Computed values

Task: estimate the r2SCAN+rVV10 result for individual Zr atom on a free-standing 1H-MoSe2 membrane with a hole of one Mo atom and the six Se atoms bonded to it (at the site where it adsorbs).
Answer: Zr Bader charge 1.71 e, Zr magnetic moment (Hirshfeld) 0.01 Bohr magnetons, total magnetization 2 Bohr magnetons, shortest Zr–Se distance d_min 2.73 Å and shortest Zr–Mo distance d_min 3.21 Å

Q: What does r2SCAN+rVV10 give for the etch step (*Si)2(*SiH)Si• + SF4(g) → (*Si)2(*SiH)SiF + SF3(g) (the dangling bond taking F from SF4) on H-terminated Si(100)-(2×1) (one H per dimer atom) (simulation cell of 1.18 nm²)?
A: The Si-F distance at the transition state (a bond that the reaction forms) is 2.23 Å, the fluorine–sulfur separation in the transition state for the bond that breaks is 1.86 Å and the lower-bound value of the transition structure's imaginary frequency is 290 cm^-1.

Q: What does transition-state theory with Eckart tunneling on PW6B95-D3(BJ)//ωB97X-D3(BJ) give for the gas-phase conversion of SiF4 to SiF3OCH(CH3)2 via protonolysis by CH3CH(CH3)OH with release of HF (remark: the same calculation in ωB97M-V missed its lab check on rates)?
A: The log₁₀ of the second-order rate constant (cm³ molecule⁻¹ s⁻¹) in the infinite-pressure limit at 100 °C is -24.2, the log₁₀ of the second-order rate constant (cm³ molecule⁻¹ s⁻¹) in the infinite-pressure limit at 200 °C is -22.2, the log₁₀ of the second-order rate constant (cm³ molecule⁻¹ s⁻¹) in the infinite-pressure limit at 300 °C is -20.9 and the log₁₀ of the second-order rate constant (cm³ molecule⁻¹ s⁻¹) in the infinite-pressure limit at 400 °C is -19.9.

Task: estimate the ωB97M-V//ωB97X-D3(BJ) result for the gas-phase dissociation ZnMe(SMe)⁺ → ZnMe + SMe⁺ (rearranged) (remark: not checked against measurements).
Answer: energy of dissociation at 0 K 2.71 eV

Task: estimate the r2SCAN+rVV10 result for tetragonal P42/nmc ZrO2 with Sc substituting 12.5% of the cation sites and charge-compensating vacancies on 3.12% of the O sites (in-plane cell vectors of the polar phase's (001) plane scaled by +2% biaxial strain, own orientation of lowest energy, one special quasi-random Zr28Sc4O62 cell) (remark: not checked against measurements; the tetragonal cell is distorted, and is tetragonal only on average).
Answer: ε∞ (mean) 4.74

Q: What does HSE06 on r2SCAN+rVV10 geometries give for polar orthorhombic (Pca21) ZrO2 with Ti on 12.5% of the cation sites (Zr28Ti4O64 SQS (one configuration), (111) film strained biaxially by +2%, collective polarization reversal, anions crossing the cation planes, Pbcm-mediated) (remark: the polar phase is strongly distorted)?
A: The calculated bandgap energy (at the transition state) is 4.51 eV.

Task: estimate the rev-vdW-DF2 result for OH adsorbed on Si-terminated IrSi(011) (axes b < a < c) precovered with 15.3 Si per nm² (1.57 nm² cell) (remark: the layer is metastable).
Answer: minimum bond length from adsorbed-species oxygen to surface silicon 1.66 Å and O-H bond length of the adsorbed species 0.97 Å

Task: estimate the HSE06 result for Ca on Ti's site in anatase TiO2 (I41/amd) (remark: this charge state isn't settled).
Answer: shortest Ca–O bond length, q = +1 2.13 Å, Ca off-site displacement, q = +1 0.15 Å and Ca off-site displacement, q = 0 0.18 Å

Q: What does r2SCAN+rVV10 give for antipolar o-HfO2 (Pbca) with 6.25% Y cation substitution compensated by 1.56% vacancies on the O sublattice (in-plane cell vectors of the polar phase's (001) plane scaled by -3% biaxial strain, own orientation of lowest energy, one special quasi-random Hf30Y2O63 cell)?
A: The volume per cation is 32.84 Å3 and the average in-plane normal stress, (σ1 + σ2)/2, tension positive is -4.3 GPa.

Task: estimate the r2SCAN ΔSCF on r2SCAN+rVV10 geometries result for a Si atom (in SiH3; bonded to 3 H, and to Ge of the surface) of reacted SiH3Cl (split into SiH3 (on Ge) and Cl (on Ge)) on bare Ge(100), with buckled dimers (p(2×2)) (coverage 0.78 per nm²) (remark: not checked against measurements; other products may be lower).
Answer: Si 2p3/2 binding energy shift relative to Si bonded to 3 H and Cl in gas-phase SiH3Cl -3.16 eV, initial-state term of the Si 2p3/2 core-level shift versus Si with 3 H and Cl neighbours in SiH3Cl vapour -0.70 eV and final-state effect on the silicon 2p3/2 binding-energy shift relative to silicon bonded to 3 H and Cl in gas-phase SiH3Cl -2.46 eV

Task: estimate the RPBE//rev-vdW-DF2 result for the surface reaction CH3CH2OH_ads → CH3CHOH_ads + H_ads on Ru(0001) with 5.9 × 10¹⁴ cm⁻² of preadsorbed Cl (in-plane cell area 1.02 nm²) (remark: any barrier to entering the layer is left out).
Answer: apparent activation energy relative to the gas-phase reactant 1.10 eV

Q: What does PBEsol on r2SCAN geometries give for niobium in place of an nickel atom in amorphous Ni60Nb40 (avg. over sites) (remark: not checked against measurements; a learned potential made the glass; only 2 sites gave a value)?
A: The substitution energy relative to bulk Nb and bulk Ni is 1.10 eV.